First-principles data

crystal & system & method & remark & result \\
\hline
clean Ru(0001) & surface Ru atom (bonded to H and 9 Ru; level with the adsorbate-free surface's top heavy atom; one of 2 alike) beside reacted SiH(NMe2)3 (split into C6H18N3Si (on Ru) and H (on Ru)), coverage = 0.99/nm2 & r2SCAN ΔSCF on r2SCAN+rVV10 geometries & its lab check passed, but had no case like this; other products may be lower & E$_B$(Ru 3d5/2) (E$_F$ = 0, calibrated to one experimental line) 279.60 eV; Ru 3d5/2 relative binding energy (substrate line set to zero) -0.39 eV; initial-state Ru 3d5/2 chemical shift referenced to the substrate signal -0.31 eV; Ru 3d5/2 final-state shift vs. the substrate line -0.08 eV \\
clean RuAl(110) & surface Ru atom (bonded to 6 Al and 4 Ru, and to O of the adsorbate; 0.1 Å above the adsorbate-free surface's top heavy atom) beside intact adsorbed H2O2, coverage = 1.00/nm2 & PBEsol ΔSCF on r2SCAN+rVV10 geometries & its lab check passed, but had no case like this; its calibration, in a metal, may not carry over; at best metastable, as a reacted form is lower & E$_B$(Ru 3d5/2) (E$_F$ = 0, calibrated to one experimental line) 278.86 eV \\